DFT results

## monoclinic RbBiO<sub>2</sub> in C2/c
HSE results
theoretical VBM–CBM gap: 3.18 eV

## monoclinic Na<sub>6</sub>LiP<sub>5</sub>O<sub>16</sub> in Cc
r²SCAN+rVV10 results
magnetization M: 0.00 μ_B/atom

## trigonal Tl<sub>2</sub>Ga<sub>2</sub>Sb<sub>2</sub>O<sub>7</sub> in P-3m1
r²SCAN results
hole effective mass in the heaviest direction: 6.56 m₀
vertical energy spacing from the valence band edge to the next band below: 0.39 eV
smallest direct gap between the first and second conduction bands near the band edge: 0.92 eV
minimum splitting between the top two valence bands near the VBM: 0.00 eV

## hexagonal Ti<sub>2</sub>ReB<sub>6</sub> in P-6m2
r²SCAN results
magnetization M: 0.00 μ_B/atom

## Mg3ScO3N in P4/nmm
DD-RSH-CAM results
theoretical DD-RSH-CAM direct–fundamental gap difference E<sub>g</sub>,dir − E<sub>g</sub>: 0.00 eV

## tetragonal Cs<sub>3</sub>Mg<sub>2</sub>F<sub>7</sub> in I4/mmm
r²SCAN results
volumetric mass density: 4.77 g/cm³
E<sub>hull</sub> (compound itself excluded from the hull): 31 meV atom⁻¹
E<sub>coh</sub>: 4.35 eV atom⁻¹

## tetragonal Na<sub>3</sub>Li<sub>2</sub>Bi<sub>4</sub> in I4/mmm
r²SCAN+rVV10, for the best-conducting or the mean polarisation results
first plasmon energy E<sub>p</sub> (best-conducting or mean polarisation): 5.34 eV

## CaMgPd in P4/nmm
GGA-PBEsol results
formation energy from the elements: -0.54 eV atom⁻¹